* InAlCl₆ (space group C2): OFR2 (remark: doubtful: it includes the strain energy of another functional's geometry) energy of formation -1.48 eV per atom
* Ga2Si2O7 (space group P21/c), (010) surface, 4.7 Å film: GGA-PBEsol electron affinity 5.03 eV